Calculated properties

Formula & Case & Functional & Remark & Angle between the chain axis and the surface normal [degrees] \\
\hline
clean Pt(111) & ordered monolayer of the amine C8H19N (R-NH2 → RNH2*, R = octyl), areal density 3.75 nm⁻², 1-molecule supercell & rev-vdW-DF2 & this kind of calculation missed its lab check; such tilts were far too large & 50 \\
unfunctionalized GaN(10$\bar{1}$0) & ordered monolayer of the carboxylic acid C13H23F3O2 (R-COOH → RCOO* + H*, R = 12,12,12-trifluorododecyl, H* on a surface anion), areal density 3.04 nm⁻², 1-molecule supercell & rev-vdW-DF2 & this kind of calculation missed its lab check; such tilts were far too large & 57 \\
clean Mo(110) & ordered monolayer of the alcohol C10H5F17O (R-OH → RO* + ½ H2, R = 1H,1H,2H,2H-perfluorodecyl), areal density 3.58 nm⁻², 1-molecule supercell & rev-vdW-DF2 & this kind of calculation missed its lab check; such tilts were far too large & 30 \\
ZrO$_{2}$(001) (monoclinic, clean surface) & ordered monolayer of the carboxylic acid C7H6O2 (R-COOH → RCOO* + H*, R = phenyl, H* on a surface anion), areal density 3.73 nm⁻², 1-molecule supercell & rev-vdW-DF2 & this kind of calculation missed its lab check; such tilts were far too large; includes a rearrangement of the surface & 32 \\
unfunctionalized ZrN(100) & ordered monolayer of the thiol C6H6S (R-SH → RS* + ½ H2, R = phenyl), areal density 3.18 nm⁻², 1-molecule supercell & rev-vdW-DF2 & this kind of calculation missed its lab check; such tilts were far too large & 63 \\
bare tetragonal SrTiO3(001), SrO-ended & ordered monolayer of the carboxylic acid C13H26O2 (R-COOH → RCOO* + H*, R = dodecyl, H* on a surface anion), 3.3 molecules per nm², 1 per cell & rev-vdW-DF2 & this kind of calculation missed its lab check; such tilts were far too large & 54 \\
clean Co(0001) & ordered monolayer of the carboxylic acid C13H23F3O2 (R-COOH → RCOO* + ½ H2, R = 12,12,12-trifluorododecyl), areal density 4.76 nm⁻², 1-molecule supercell & rev-vdW-DF2 & this kind of calculation missed its lab check; such tilts were far too large & 33 \\